Ti4MoIr3 (I4/mmm) by DFT (PBEsol) (remark: without LO-TO splitting) -> highest zone-center phonon 346 cm⁻¹